formula, symmetry, system, functional, remark, result
Ru(chd)(CO) adsorbed on Al/Ru-terminated RuAl(110), -, "chd: 1,3-cyclohexadiene", r2SCAN+rVV10//rev-vdW-DF2, the same calculation in rev-vdW-DF2 missed its lab check; the slab's lower magnetic state isn't used, "formation energy referenced to solid Ru and gas-phase CH4, H2O and H2 7.00 eV"
"Al_Cd-doped wurtzite CdS (P63mc, 2.78% of Cd sites, 5.5×10²⁰ cm⁻³)", -, "periodic doping, neutral charge state, lattice vectors held at pristine r2SCAN+rVV10 values, SOC off", r2SCAN meta-GGA, the same calculation in HSE06 missed its lab check, cc component of the optical mass tensor for undoped host bands rigidly filled to the same electron density 0.354 m0; Drude effective mass transverse to the c axis of the dopant-free host with the same number of electrons in rigid bands 0.387 m0
Si(100)-(2×1) slab with one NH2 at the same end of every dimer in a row and one H at the opposite end, -, "Ru atom (in O2Ru; bonded to 2 O, and to 3 Si of the surface) of reacted RuO4 (split into ORu (on Si) and 3 × O (on Si)), adsorbed at an areal density of 0.85/nm²", r2SCAN on r2SCAN+rVV10 geometries, other products may be lower, ground-state QTAIM charge of Ru -0.20 e
the aqueous cleavage of the Al-O bond of AlF2(H2O)-OAl(OH)2(H2O) (a cluster model of Al2O3) by OH⁻, -, "3 further explicit waters, etchant at 1 mol/L, hydrolysis", ωB97M-V/SMD//B3LYP-D4, "this method missed its lab check; the metal has fewer neighbors than in many solids, so may react far more easily than its film; the metal may hold too few waters; ωB97M-V's barriers on metals are below measured ones; forms with a further bridge, which can be much lower, were left out", gas-phase ΔE_el part of the activation Gibbs energy at 25 °C -3.0 kJ mol⁻¹; continuum solvation contribution to the Gibbs energy of activation at 25 °C 37.7 kJ mol⁻¹; ZPE part of the Gibbs barrier (25 °C) -7.7 kJ mol⁻¹; thermal enthalpy correction to ΔG‡ (excluding ZPE) at 25 °C 0.7 kJ mol⁻¹; entropic barrier −TΔS‡ at 25 °C -4.3 kJ mol⁻¹
the aqueous cleavage of the Zr-O bond of Zr(OH)F2-OZr(OH)3 (a cluster model of ZrO2) by HF2⁻, -, "3 further explicit waters, etchant at 1 mol/L, a path on which the metal first binds the new group", ωB97M-V/SMD//B3LYP-D4, "this method missed its lab check; includes the metal's uptake of water; the metal may hold too few waters; forms with a further bridge, which can be much lower, were left out", "reactant complex (RC) electronic energy relative to infinitely separated reactants -164.9 kJ mol⁻¹; electronic energy of the first transition state (Zr–F bond formation with hydrogen transfer) with respect to the isolated reactants -140.6 kJ mol⁻¹; electronic energy ΔE of intermediate 1 (bond unbroken, new ligand other than H₂O on the metal centre) with respect to the free reactants -226.9 kJ mol⁻¹; electronic energy of the second transition state relative to the separated reactants (Zr-F forms, Zr-O breaks and H transfer) -180.0 kJ/mol; electronic energy of the second reaction intermediate referenced to the free reactants (before bond cleavage, metal bearing a new non-water ligand) -250.7 kJ mol⁻¹; ΔE(TS3, Zr–O cleavage) relative to isolated reactants -202.3 kJ mol⁻¹"
"amorphous mixed oxide of indium, gallium and zinc in the atomic proportions 1:4:1", -, "O atom (bonded to 1 Ga and 2 Zn at 1.81 to 1.94 Å), pristine, quenched model 6", r2SCAN meta-GGA, such values missed their lab check; a learned potential made the glass, NQCC C_Q for ¹⁷O 4.30 MHz; EFG asymmetry parameter η 0.19
W-site Fe next to a Se-site O in an unsupported 2H-WSe2 monolayer, -, -, r2SCAN+rVV10, not checked against measurements, "E_bind (neutral defects, positive = bound) 0.16 eV"
α-Al2O3, -, "defect pair of a Si dopant on an Al site and a Zn dopant on an Al site, charge -1, spin 1/2, about C1 symmetry, nucleus: O with 3 Al at 1.80 to 1.91 Å, 2.3 Å from the atom with the most spin", PBEsol on HSE06 geometries, this charge is never the stable one, isotropic ¹⁷O HFCC -93.2 MHz; uniaxial hyperfine constant b of the oxygen-17 nucleus (A∥ = a + 2b) -10.8 MHz; eQV_zz/h at the ¹⁷O nucleus 2.17 MHz; atomic spin population (Voronoi partitioning) 0.082 electrons
the aqueous cleavage of the Si-P bond of Si(OH)3-PH2 (a cluster model of phosphorus-doped silicon) by HF2⁻, -, "3 further explicit waters, etchant at 1 mol/L, associative path", ωB97M-V/C-PCM//B3LYP-D4, this method missed its lab check, "G_rel of the product complex (25 °C, reference: infinitely separated reactants) -85.0 kJ mol⁻¹"
gas-phase dissociative electron attachment e⁻ + HiPr-fmd → iPr-fmd + H⁻, -, "parent molecule: N,N'-diisopropylformamidine", CCSD(T)//ωB97X-D3(BJ), not checked against measurements, thermodynamic threshold energy at 0 K 3.36 eV
amorphous Ta3N5, -, "reaction Ta-N + NH3 → Ta-NH2 + H-N of one molecule with one Ta-N bond, lowest found in a search over such bonds", rev-vdW-DF2 on r2SCAN+rVV10 geometries, "barely checked against measurements; a learned potential made the glass; probably about 0.2 eV too low, to judge by coupled cluster on molecules; the search is unsure in glasses with a metal; the molecule may have easier ways to react; the attacked bond doesn't fully break", energy of the transition state with respect to the separated reactants (free molecule and glass) 0.54 eV
cubic BAs, F-43m, "Cu on B's site, in its lowest form at each charge", DD-r2SCAN, not checked against measurements, "transition level ε(-2/-1) measured from the VBM 1.02 eV; shift per unit pressure of the (-1/-2) defect level measured from the valence band edge, E_T − E_V 1 meV/GPa; pressure coefficient of the depth of the (-1/-2) charge transition level below the conduction band edge -7 meV/GPa"